Simulation summary

Crystal & Space group & Case & Theory & Remark & Result \\
\hline
AlN(0001), with three F for every four top Al atoms & - & C atom (bonded to 2 C and N) of intact adsorbed aniline, coverage 1.00 per nm² & r2SCAN+rVV10 & the slab has an unscreened polarization field; a bond of the surface opens & carbon–carbon bond length 1.41 angstrom; interatomic distance between bonded C and N atoms 1.43 angstrom; height relative to the topmost heavy atom of the surface before adsorption 0.4 angstrom \\
C & Fd-3m & interstitial C, charge -1, D2 but nearly D2d symmetry & PBEsol at r2SCAN's lattice & - & minimum C-C bond distance at the defect site 1.299 angstrom \\
molybdenite (MoS$_{2}$) & P6$_{3}$/mmc & C$_{S}$-C$_{S}$ associate, 2H stacking, measured cell parameters, D3h configuration with net charge -2 & GGA-PBEsol & - & C-C bond distance at the defect site 1.635 angstrom \\